{"compound": "Ga15HfSn7IrO40", "space_group": "No. 1", "method": "r2SCANh", "enthalpy of formation [eV atom⁻¹]": -1.96}
{"compound": "CaMg2Zr3N6", "space_group": "No. 164", "method": "r2SCAN", "enthalpy of formation [eV atom⁻¹]": -1.65}
{"compound": "Y4C3", "space_group": "No. 220", "method": "r2SCANh", "enthalpy of formation [eV atom⁻¹]": -0.39}
{"compound": "GaAl2Se3", "space_group": "No. 12", "method": "r2SCAN+D4", "enthalpy of formation [eV atom⁻¹]": -0.77}
{"compound": "cubic pyrochlore Y2Ge2O7", "method": "r2SCAN", "enthalpy of formation [eV atom⁻¹]": -2.85}
{"compound": "Ba5Sc2Nb14O23F2", "space_group": "No. 139", "method": "PBEsol", "enthalpy of formation [eV atom⁻¹]": -2.67}
{"compound": "V3Mn2", "space_group": "R-3m", "method": "r2SCAN", "enthalpy of formation [eV atom⁻¹]": -0.14}
{"compound": "CaMg15SnSi7O32", "space_group": "No. 8", "method": "r2SCAN0", "enthalpy of formation [eV atom⁻¹]": -2.96}
{"compound": "Sr2CoRuO6", "space_group": "No. 12", "method": "r2SCAN", "enthalpy of formation [eV atom⁻¹]": -2.08}
{"compound": "TaMo4Ga", "space_group": "No. 65", "method": "r2SCAN", "enthalpy of formation [eV atom⁻¹]": -0.06}
{"compound": "MgZnAl2As2Te2", "space_group": "No. 113", "method": "r2SCAN", "enthalpy of formation [eV atom⁻¹]": -0.64}
{"compound": "Ca2NiSi3", "space_group": "No. 70", "method": "PBEsol", "enthalpy of formation [eV atom⁻¹]": -0.60}
{"compound": "TcSi15N32", "space_group": "R-3", "method": "r2SCAN", "enthalpy of formation [eV atom⁻¹]": -0.53}
{"compound": "C14 ZrOs2", "method": "r2SCAN", "enthalpy of formation [eV atom⁻¹]": -0.43}
{"compound": "Sb(SeO3)F3", "space_group": "No. 147", "method": "vdW-DF-cx", "enthalpy of formation [eV atom⁻¹]": -1.49}
{"compound": "BeCN2", "space_group": "No. 14", "method": "r2SCAN", "enthalpy of formation [eV atom⁻¹]": -0.59}